DFT results

Ag3Ta (space group I4/mmm)
functional: LDA
average volume per atom: 16.1 A^3/atom

Al2RhRu (space group P4/mmm)
functional: SevenNet-0 (machine-learned potential)
bulk elastic modulus: 189 GPa